formula	method	remark	log10 of the forward rate constant in s⁻¹ (200 °C)	log10 of the forward rate constant in s⁻¹ (300 °C)	log10 of the forward rate constant in s⁻¹ (400 °C)	log10 of the backward rate constant in s⁻¹ (300 °C, per site at unit coverages)
the reaction Hf(N(CH3)2)3(NH2)(Cp)* → Hf(N(CH3)2)3Cp(NH)* + H* on Hf/N-terminated HfN(100)	harmonic transition-state theory on r2SCAN+rVV10//rev-vdW-DF2	the same calculation in rev-vdW-DF2 missed its lab check on barriers; only an estimate, as no saddle converged	2.7	4.4	5.7	-6.5